{"formula": "KNa2NiO2 (potassium sodium nickel oxide)", "sg": "I4/mmm, No. 139", "case": "neutral V_Na center, 30-atom cell", "xc": "DFT-r2SCAN", "remark": "doubtful: the average over energy may be far from the value at the Fermi level itself, and can even change the other way", "near-Fermi-level density of states (DOS, window half-width ≈ 0.4 eV) [states/eV per atom]": 0.278, "spin polarisation of the electronic states near the Fermi level [%]": -99.00}
{"formula": "Ba2CuO3 (barium copper oxide)", "sg": "Immm, No. 71", "case": "N_O center (next to 1 Cu), 16.7% N", "xc": "DFT-r2SCAN", "near-Fermi-level density of states (DOS, window half-width ≈ 0.4 eV) [states/eV per atom]": 0.280}
{"formula": "Ba2Cu4SnGe3 (barium copper tin germanide)", "sg": "C222, No. 21", "xc": "v2-sregTM", "near-Fermi-level density of states (DOS, window half-width ≈ 0.4 eV) [states/eV per atom]": 0.506}
{"formula": "Ba-Au-In-Ga compound Ba2Au3InGa4", "sg": "P-4m2, No. 115", "case": "neutral Ga_Au center (5-fold site), 30-atom cell", "xc": "DFT (LDA)", "near-Fermi-level density of states (DOS, window half-width ≈ 0.4 eV) [states/eV per atom]": 0.473}
{"formula": "CaNi4O8 (calcium nickel oxide)", "sg": "R-3m, No. 166", "case": "Se_O center (site 1 of 2), 1 in 16", "xc": "DFT-PBEsol", "remark": "doubtful: the moment doesn't fit the electron count, so bands are partly filled on this k-mesh", "near-Fermi-level density of states (DOS, window half-width ≈ 0.4 eV) [states/eV per atom]": 0.502, "spin polarisation of the electronic states near the Fermi level [%]": 32.39, "net spin magnetization integrated over the cell [μB]": 3.147, "largest on-site spin moment [μB]": 1.308}
{"formula": "Zr3Zn4Se (zirconium zinc selenide)", "sg": "I4/mcm, No. 140", "case": "In_Zn center, 1 in 16", "xc": "r2SCAN+SOC", "near-Fermi-level density of states (DOS, window half-width ≈ 0.4 eV) [states/eV per atom]": 0.474}
{"formula": "BaMgCu2Si2 (barium magnesium copper silicide)", "sg": "P-3m1, No. 164", "case": "Zn_Cu center, 25% Zn", "xc": "DFT-r2SCAN", "near-Fermi-level density of states (DOS, window half-width ≈ 0.4 eV) [states/eV per atom]": 0.367}
{"formula": "SrCo6S8", "sg": "R-3", "xc": "DFT-HSE06", "remark": "doubtful: the average over energy may be far from the value at the Fermi level itself, and can even change the other way", "near-Fermi-level density of states (DOS, window half-width ≈ 0.4 eV) [states/eV per atom]": 0.314}
{"formula": "Ca-Ir-Sn compound CaIr2Sn2", "sg": "P4/nmm, No. 129", "case": "neutral Ir_Sn center (4-fold site), 30-atom cell", "xc": "DFT (LDA)", "near-Fermi-level density of states (DOS, window half-width ≈ 0.4 eV) [states/eV per atom]": 0.530}
{"formula": "Nb-Ru-Ni-Al compound NbRuNiAl", "sg": "I-4m2, No. 119", "xc": "DFT-PBEsol", "near-Fermi-level density of states (DOS, window half-width ≈ 0.4 eV) [states/eV per atom]": 0.672}
{"formula": "MoAl5", "sg": "P6322", "xc": "rVV10", "near-Fermi-level density of states (DOS, window half-width ≈ 0.4 eV) [states/eV per atom]": 0.201}
{"formula": "Mo-Co-Pt compound MoCoPt14", "sg": "P4/mmm, No. 123", "case": "neutral Co_Pt center (site 1 of 5), 32-atom cell", "xc": "DFT-r2SCAN", "near-Fermi-level density of states (DOS, window half-width ≈ 0.4 eV) [states/eV per atom]": 0.958, "spin polarisation of the electronic states near the Fermi level [%]": -4.90, "net spin magnetization integrated over the cell [μB]": 10.65, "largest on-site spin moment [μB]": 2.375}
{"formula": "Co8Ge5Si3", "sg": "R3, No. 146", "case": "Pd_Co center (site 4 of 4), 1 in 16", "xc": "MGGAC", "near-Fermi-level density of states (DOS, window half-width ≈ 0.4 eV) [states/eV per atom]": 0.363}
{"formula": "Ba-Ir-Pt-Au compound Ba6IrPtAu2", "sg": "R3, No. 146", "case": "neutral Pt_i center, 30-atom cell", "xc": "DFT-PBEsol", "near-Fermi-level density of states (DOS, window half-width ≈ 0.4 eV) [states/eV per atom]": 0.579}
{"formula": "Sr-Mg-Au-Ga compound SrMg2AuGa", "sg": "I4mm, No. 107", "case": "neutral Au_Ga center, 25-atom cell", "xc": "OFR2", "near-Fermi-level density of states (DOS, window half-width ≈ 0.4 eV) [states/eV per atom]": 0.536}
{"formula": "SrMgAu2Ga2", "sg": "P-3m1", "case": "Sn substituting for Mg, 1 in 9", "xc": "DFT (LDA)", "near-Fermi-level density of states (DOS, window half-width ≈ 0.4 eV) [states/eV per atom]": 0.393}
{"formula": "LaCo2BP", "sg": "I4mm, No. 107", "case": "neutral B_P center, 25-atom cell", "xc": "SCAN", "near-Fermi-level density of states (DOS, window half-width ≈ 0.4 eV) [states/eV per atom]": 0.548}
{"formula": "TaSe2 (tantalum selenide)", "sg": "P-6m2, No. 187", "case": "Bi_Se center (site 3 of 4), 1 in 24", "xc": "r2SCAN+D3(BJ)", "near-Fermi-level density of states (DOS, window half-width ≈ 0.4 eV) [states/eV per atom]": 0.650}
{"formula": "La-Mo-Ir compound LaMo23Ir8", "sg": "I-4m2, No. 119", "xc": "MS1", "remark": "doubtful: the cell's symmetry or starting geometry may have kept it from a lower structure", "near-Fermi-level density of states (DOS, window half-width ≈ 0.4 eV) [states/eV per atom]": 1.079}
{"formula": "Co-Pt compound CoPt2", "sg": "I4/mmm, No. 139", "xc": "DFT-PBEsol", "near-Fermi-level density of states (DOS, window half-width ≈ 0.4 eV) [states/eV per atom]": 1.064, "spin polarisation of the electronic states near the Fermi level [%]": -38.10, "largest on-site spin moment [μB]": 2.017}
{"formula": "W-Mo-Al compound W3Mo3Al2", "sg": "R32, No. 155", "case": "Ga_Al center, 1 in 8", "xc": "mTASK", "near-Fermi-level density of states (DOS, window half-width ≈ 0.4 eV) [states/eV per atom]": 0.357}
{"formula": "In5AlAs6 (indium aluminum arsenide)", "sg": "P-1, No. 2", "case": "neutral V_In center (site 3 of 3), 36-atom cell", "xc": "DFT-PBEsol", "near-Fermi-level density of states (DOS, window half-width ≈ 0.4 eV) [states/eV per atom]": 0.471}
{"formula": "MnNi5", "sg": "Fmmm", "case": "Cd substituting for Mn (site 1 of 2), 1 in 8", "xc": "DFT-r2SCAN", "remark": "doubtful", "near-Fermi-level density of states (DOS, window half-width ≈ 0.4 eV) [states/eV per atom]": 1.036, "spin polarisation of the electronic states near the Fermi level [%]": -64.60, "net spin magnetization integrated over the cell [μB]": 17.07, "largest on-site spin moment [μB]": 3.704}
{"formula": "La6RuNi4Al3Sn", "sg": "P-6m2, No. 187", "xc": "rSCAN", "near-Fermi-level density of states (DOS, window half-width ≈ 0.4 eV) [states/eV per atom]": 0.797}
{"formula": "Ta5Nb3C8 (tantalum niobium carbide)", "sg": "P4/mmm, No. 123", "case": "neutral V_Ta center (site 2 of 2), 32-atom cell", "xc": "DFT-HSE06", "near-Fermi-level density of states (DOS, window half-width ≈ 0.4 eV) [states/eV per atom]": 0.262}
{"formula": "Sc2BiO (scandium bismuth oxide)", "sg": "P4/nmm, No. 129", "xc": "DFT (LDA)", "near-Fermi-level density of states (DOS, window half-width ≈ 0.4 eV) [states/eV per atom]": 0.465}
{"formula": "Zr5Ti3N8 (zirconium titanium nitride)", "sg": "P4/mmm, No. 123", "xc": "DFT-HSE06", "near-Fermi-level density of states (DOS, window half-width ≈ 0.4 eV) [states/eV per atom]": 0.310}
{"formula": "WC-type NbN", "sg": "P-6m2, No. 187", "case": "Sb_Nb center, 1 in 18", "xc": "DFT (LDA)", "near-Fermi-level density of states (DOS, window half-width ≈ 0.4 eV) [states/eV per atom]": 0.108}
{"formula": "Ca4LaY3Te8 (calcium lanthanum yttrium telluride)", "sg": "R-3m, No. 166", "case": "S_Te center (next to 3 Ca, 1 La and 2 Y), 1 in 16", "xc": "DFT-PBEsol", "near-Fermi-level density of states (DOS, window half-width ≈ 0.4 eV) [states/eV per atom]": 0.423}
{"formula": "BaRh2B2", "sg": "I4/mmm", "case": "neutral Ba vacancy, 25-atom cell", "xc": "mBEEF", "near-Fermi-level density of states (DOS, window half-width ≈ 0.4 eV) [states/eV per atom]": 0.282}
{"formula": "Sr-Cu-Zn compound Sr2CuZn7", "sg": "C222, No. 21", "case": "Ni_Zn center (site 4 of 5), 1 in 21", "xc": "DFT-PBEsol", "near-Fermi-level density of states (DOS, window half-width ≈ 0.4 eV) [states/eV per atom]": 0.519}
{"formula": "In4Ga3Te6Se", "sg": "P-1, No. 2", "case": "neutral V_Te center (next to 2 Ga and 4 In), 28-atom cell", "xc": "DFT-PBEsol", "near-Fermi-level density of states (DOS, window half-width ≈ 0.4 eV) [states/eV per atom]": 0.362}